According to PBEsol, substitutional Mo on Ti sites at the (113) twin boundary of C54-TiSi2 (one solute atom per 0.72 nm², with a the shortest axis and c the longest) (remark: not checked against measurements) has an impurity segregation energy at the most favourable site with respect to a substitutional lattice site in bulk TiSi2 (negative = exothermic) of 0.00 eV.
At the RPBE+D4 level, W substituting for Si at the coincidence interface of C54 TiSi2(001) with two sheets of graphene (one solute atom per 0.59 nm², matched at 1:4 surface cells, rotated by 0.1°, graphene strained by -2.8% and -3.4%, with a the shortest axis and c the longest) (remark: not checked against measurements; an idealized interface, with no sites tried inside the graphene) shows an impurity segregation energy at the most favourable site with respect to a substitutional lattice site in bulk TiSi2 (negative = exothermic) of -1.90 eV.
According to RPBE, Mg_Ti at the coincidence-site interface between C54 TiSi2(001) and 3C-SiC(111) terminated by Si (one solute atom per 0.59 nm², matched at 3:7 surface cells, rotated by 10.7°, SiC strained by 1.6% and 1%, with a the shortest axis and c the longest) (remark: not checked against measurements; an idealized interface, with no sites tried inside the SiC) has an impurity segregation energy at the most favourable site with respect to a substitutional lattice site in bulk TiSi2 (negative = exothermic) of -1.17 eV.